Calculated properties

According to PBEsol ΔSCF on r2SCAN+rVV10 geometries, an O atom (in C6O6W; bonded to C; 4.7 Å above the adsorbate-free surface's top heavy atom) of reacted W(CO)6 (turned into C6H2NO6W (with NH2 from the slab, on Hf)) on aminated monoclinic HfO2(001), with 3.8 bridging NH2 and 3.8 bridging OH per nm² (coverage 0.95 per nm²) (remark: its lab check passed, but had no case like this; the surface is metastable, as it has a lower form; other products may be lower) has a binding energy Eb of the oxygen 1s level with respect to the vacuum level of the surface without adsorbates (calibrated to one measured line) of 537.19 eV and an EB(O 1s) − EB(substrate O 1s) of 2.38 eV.

According to r²SCAN, P segregant at the Ti-terminated Cu(111)/TiN(111) coincidence interface (most stable site, one solute atom per 0.66 nm², matched at 4:3 surface cells, rotated by 30°, TiN strained by -2.4% and -2.4%) (remark: an idealized interface, with no sites tried inside the TiN) has a smallest P-Cu spacing around the P solute of 2.33 Å, a smallest P-Ti spacing around the P solute of 2.61 Å, a net Bader charge of the P solute of -1.02 e and a P solute Voronoi volume of 12.0 Å³.

According to r2SCAN+rVV10, Mg-substituted polar orthorhombic ZrO2 with Mg on 6.25% of cation sites and 3.12% of the O sites vacant to compensate it ((001) film at 0% biaxial strain, one quasi-random Zr30Mg2O62 cell) (remark: the polar phase is strongly distorted) has an average anion off-centering along the polar direction, relative to the fluorite sites of 0.206 Å.

According to PBEsol (partly with r2SCAN force constants) + T-matrix and Boltzmann transport, Zn on In's site in bixbyite In2O3 (Ia-3) (C2-symmetric In site, neutral, 1 unpaired electron, 1e20 defects/cm³) (remark: the same calculation in r2SCAN missed its lab check; leaves out scattering by the defect's spin or reorientation; the change in the bonds probably reaches beyond the atoms calculated; sensitive to a small gap between the defect's levels) has a κph at 300 K for a 20 nm phonon-boundary scattering length of 3.41 W/mK, a κph at 300 K for a 100 nm phonon-boundary scattering length of 5.63 W/mK and a κph at 300 K for a 1000 nm phonon-boundary scattering length of 9.43 W/mK.

At the RPBE level, near-interfacial V_O in model 2 of an amorphous HfO2/SiO2 bilayer, both layers amorphous (1.2 Å into the amorphous SiO2 from interface 1, total charge 0, reaction: Si-Si + H2O → Si-OH + H-Si) (remark: one path at one site in one model; not checked against measurements) shows an energy of the reaction-path starting point relative to the neutral site and H2O at infinite separation of 0.10 eV, a TS energy referenced to the separated reactants, neutral site and gas-phase H2O of 2.43 eV and a final-state energy on the reaction path, measured from the unreacted neutral site and isolated H2O of 0.59 eV.

At the optB88-vdW//rev-vdW-DF2 level, H atom transfer from adsorbed CH3NH2 to the Al-terminated Ni2Al3(10-11) surface, leaving CH3NH* (remark: the same calculation in rev-vdW-DF2 missed its lab check) shows a forward activation barrier from the adsorbed reactant of 0.77 eV and a transition-state energy referenced to the vapour-phase reactant of -0.55 eV.

At the r²SCAN level, vacant O site near the boundary between non-crystalline La2O3 and non-crystalline HfO2 (3.5 Å into the amorphous La2O3 from interface 1, at a site bonded to 4 La) (remark: one site in one model; the glass itself may hold the carrier; a lower electronic state wasn't relaxed; the defect moves or rebonds away from this site; includes a wider rearrangement of the stack; not converged with the cell's size; a lower structure may be missing; the same calculation in HSE06 missed its lab check) shows a Fermi level above the amorphous La2O3 VBM at which charge states +2 and 0 have equal formation energy of 3.72 eV.

At the ωB97M-V/SMD//B3LYP-D4 level, the aqueous cleavage of the Ga-N bond of Ga(OH)F(H2O)-NHGa(OH)2(H2O) (a cluster model of GaN) by F⁻ (3 further explicit waters, etchant at 1 mol/L, a path on which the metal first binds the new group) (remark: this method missed its lab check; the metal has fewer neighbors than in many solids, so may react far more easily than its film; the metal may hold too few waters; ωB97M-V's barriers on metals are below measured ones; forms with a further bridge, which can be much lower, were left out) shows an activation free energy at 25 °C (largest rise from the reactants or any earlier minimum) of 51.9 kJ mol⁻¹ and a log₁₀(k_TST/s⁻¹) per bond (25 °C, [etchant] = 1 M) of 3.7.

At the r2SCAN+rVV10 level, a loss peak (mostly the symmetric C-H stretch of CH3 bonded to O) in the infrared difference spectrum (after less before, reacting groups only, field normal to the surface, 20 cm-1 line width) of the step OMe* → H2C=O* + H* (earlier: OMe is adsorbed alone) on bare (110)-oriented Mo (1.1 nm² cell) (remark: such values missed their lab check in r2SCAN+rVV10; the product may have lower forms) shows a ν̃_harm of 2999 cm-1.

At the optB88-vdW//rev-vdW-DF2 level, the reaction Ti(CH3)2Cp2(g) + 1/3 Si3H8(g) → TiSi(s) + 16/7 CpH(g) + 4/3 H2(g) + 4/7 CH4(g) (remark: this method missed its lab check, putting depositions too far uphill) shows an electronic energy change of the reaction, ΔE of 0.72 eV, a thermodynamic driving force as ΔG of reaction at 200 °C, each gas at 1 bar of -1.17 eV, a thermodynamic driving force as ΔG of reaction at 300 °C, each gas at 1 bar of -1.53 eV and a thermodynamic driving force as ΔG of reaction at 400 °C, each gas at 1 bar of -1.89 eV.

At the rev-vdW-DF2 level, CH3 adsorbed at Ru(0001) with 1.9 nm⁻² of pre-adsorbed chd (1.59 nm² cell, chd: 1,3-cyclohexadiene) shows a Bader charge on the adsorbate (net) of -0.34 e, a work function shift upon adsorption of -0.12 eV and an upper end of the adsorbate's harmonic vibrational spectrum of 2776 cm-1.

According to DD-r2SCAN, O incorporated on the Sb sublattice (O(Sb)) in zinc-blende gallium antimonide (F-43m) (net spin 0 μB at charge +1 and 1 μB at charge 0) (remark: one charge is never the lowest (negative U)) has an offset ΔQ of the potential energy curve minima for charge states +1 and 0 of 5.43 amu^½ Å and a ΔR_max between charge states +1 and 0 of 0.59 Å.